Crystal & Case & Method & Remark & Result \\
\hline
F⁻-induced Si–O bond scission in Si(CH3)(OH)2–OSiH3 (low-k SiCOH cluster model) in aqueous solution & 6 extra explicit H2O, [etchant] = 1 M, associative pathway & ωB97M-V/SMD//B3LYP-D4 & this method missed its lab check; the change with temperature is unreliable & largest free energy barrier at 80 °C measured from the reactants or any preceding minimum 68.6 kJ/mol; base-10 logarithm of the per-bond Eyring rate in s⁻¹ at 80 °C and an etchant concentration of 1 mol L⁻¹ 2.7 \\
Y–O bond cleavage in Y(OH)2(H2O)-OY(OH)2(H2O) (a cluster model of Y2O3) by HF2⁻ in aqueous solution & 1 M etchant, 3 more waters treated explicitly, bond from the metal to the incoming group forms first & ωB97M-V/SMD//B3LYP-D4 & this method missed its lab check; the change with temperature is unreliable; the metal has fewer neighbors than in many solids, so may react far more easily than its film; the metal may hold too few waters; ωB97M-V's barriers on metals are below measured ones; forms with a further bridge, which can be much lower, were left out & largest free energy barrier at 80 °C measured from the reactants or any preceding minimum 40.7 kJ/mol; base-10 logarithm of the per-bond Eyring rate in s⁻¹ at 80 °C and an etchant concentration of 1 mol L⁻¹ 6.8 \\
In-O cleavage by H3PO4(aq) in a model of In silicate (cluster: [In(OH)3-OSi(OH)3]⁻) & 1 M etchant, 3 more waters treated explicitly, bond from the metal to the incoming group forms first & ωB97M-V/SMD//B3LYP-D4 & this method missed its lab check; the change with temperature is unreliable; a structure keeps a stray imaginary mode; the metal has fewer neighbors than in many solids, so may react far more easily than its film; the metal may hold too few waters; ωB97M-V's barriers on metals are below measured ones; forms with a further bridge, which can be much lower, were left out & largest free energy barrier at 80 °C measured from the reactants or any preceding minimum 41.7 kJ/mol; largest free energy barrier at 160 °C measured from the reactants or any preceding minimum 43.4 kJ/mol \\
Si-N bond-breaking reaction in wet etching of silicon nitride by aqueous H3PO4 plus H3O⁺ (cluster model Si(OH)F2-NHSiH3) & explicit solvation by 3 extra waters, 1 molar etchant in preassociated form, associative channel & ωB97M-V/SMD//B3LYP-D4 & this method missed its lab check; the change with temperature is unreliable; ωB97M-V's Si-N barriers are far below those from measured etch rates & largest free energy barrier at 80 °C measured from the reactants or any preceding minimum 62.9 kJ/mol; log10(k_Eyring/s⁻¹) per bond at 80 °C with 1 mol/L pre-associated etchant 3.6; largest free energy barrier at 160 °C measured from the reactants or any preceding minimum 80.7 kJ/mol; log10(k_Eyring/s⁻¹) per bond at 160 °C with 1 mol/L pre-associated etchant 3.2 \\